Computed values

r²SCAN+rVV10 gives the reaction SiH2(NEt2)2 → SiH2(NEt2)* + NEt2* (dissociative adsorption) on SiO$_{2}$(0001) (α-quartz, bare, siloxane termination) (cell area 1.44 nm²) (remark: another bond may react more easily; may be largely strain) a dipole change Δp along the outward normal, adsorbed products vs. surface before the step of 0.58 e Å.